First-principles data

- GaIn4P2As3 (No. 44), (001)-plane biaxial strain: +3%: HISS computed band gap 1.00 eV
- NiTaF6 (No. 225): mBEEF computed band gap 0.00 eV
- CsKPbF6 (P3m1), -3% biaxial strain in the (0001) plane, other dimensions held: HSE06 hybrid DFT computed band gap 5.64 eV
- AgFeSb (No. 129): optB86b-vdW computed band gap 0.00 eV